Simulation summary

With HISS, we obtain for Cu₄PbSiS₄Se₂ [Cm, #8] (-3.6% biaxial strain in (001), no Poisson relaxation) (remark: doubtful) a calculated Eg (direct) of 0.369 eV.
With PET-MAD-S 1.6 (machine-learned potential), we obtain for Pb [Im-3m] (-0.5% uniaxial strain along [001]) an E(ε) − E(0) of -0.004 meV atom⁻¹ and a uniaxial stress σ (positive in tension) of 0.028 GPa.
Calculations on TiRe₂S₄Se₂ [P3m1, #156] (at 4 gigapascals) with r²SCAN+D3(BJ) yield a unit cell dimension a of 3.288 Å, a lattice parameter c of 17.84 Å, a ρ of 7.021 g/cm³, an average nearest-neighbor distance of 2.422 Å, a shortest bond length from Se to its first coordination sphere of 2.501 Å and a maximum first-shell bond length around selenium of 2.509 Å.
With r²SCAN, we obtain for Bi₂GaS₄I [C2/m, #12] a conduction-band effective mass of 0.41 m_0.
With AM05, we obtain for Cu2RhAl3 [P4/mmm] a mean atomic volume of 13.0 Å³ per atom.
With rev-vdW-DF2, we obtain for Hf₄TiSe₈Te₂ [P3m1, #156] an electronic DOS in a window of about ±0.4 eV centered on the Fermi energy of 0.284 states/eV per atom.
Calculations on CoPd2PtNi4 [P4/mmm] with r²SCAN yield a net spin moment of 0.78 μB/atom.
With HSE06, we obtain for LaTaN₂O [Fmmm, #69] (+1% (100) biaxial strain) a maximum first-shell bond length around oxygen of 2.022 Å and a perpendicular strain ε⊥ along the (100) normal of -0.565 %.
With r²SCAN-L, we obtain for Sc₅Ag₄Sn [P4/mmm, #123] a formation energy of -0.28 eV/atom.
Calculations on fcc neptunium dihydride with HSE06 (remark: not the ground state; doubtful: the cell's symmetry or starting geometry may have kept it from a lower structure) yield an electronic DOS in a window of about ±0.2 eV centered on the Fermi energy of 0.407 states/eV per atom and a spin polarization near the Fermi level of 53.94 %.
With HSE06, we obtain for Bi3SbS3Te3 [Pm] a calculated electronic band gap of 0.81 eV.
With MS-B86bl, we obtain for Pb2SnCdTe4 [R3m] (R3m order with 30% unlike pairs) (remark: doubtful: it includes the strain energy of another functional's geometry) a ΔE relative to the R3̄m configuration of 2.140 meV atom⁻¹.
Calculations on ordered Si₀.₅Ge₀.₄Sn₀.₁ [Imm2, #44] (at 4 gigapascals) with GFN1-xTB (tight binding) yield a mean atomic volume of 22.7 Å³ per atom.
Calculations on TiAlCu₃ [R3m, #160] (R3m site ordering, fraction of unlike pairs = 57%) with r²SCAN yield a mean atomic volume of 13.2 Å³ per atom.
With PBEsol, we obtain for Zr7Cr6 [R-3m] a formation energy of 0.12 eV/atom.
With PBEsol, we obtain for Hg₃ZnSTe₃ [R3m, #160] an elastic tensor component C44 of 10.71 GPa, an isotropic Poisson ratio (VRH) of 0.355, a polycrystalline longitudinal sound velocity of 2.954 km/s, a transverse acoustic velocity vT in polycrystalline form of 1.399 km/s and a Debye characteristic temperature from elastic data of 150.4 K.